Calculated properties

LAK on r²SCAN geometries run on InGaZnO4 with an amorphous structure, O atom (bonded to 1 In, 1 Ga and 2 Zn; 3.70 Å from the defect) at an O vacancy holding one H (charge -1; as H on metal; the missing O was bonded to 1 In, 1 Ga and 1 Zn; nearest metals Ga at 1.4 Å, In at 1.7 Å, Zn at 2.2 Å, Zn at 3.3 Å and In at 3.5 Å) (remark: such values missed their lab check; a learned potential made the glass; metals trap two of the electrons, and in HSE06 such forms are almost never as stable as charge +1) finished: quadrupole coupling C_Q of ¹⁷O = -2.19 MHz